First-principles data

Calculations on ZrO2:La (Pca2₁, 6.25% cation-site substitution, 1.56% of O sites vacant for charge balance) ((111) film, -3% biaxial strain, Zr30La2O63 SQS cell, homogeneous polarization switching via the tetragonal phase) with r2SCAN+rVV10 (remark: not checked against measurements; the tetragonal structure is distorted; the reversed state isn't stable) yield a barrier height to the tetragonal (t) phase of 6.0 meV per formula unit.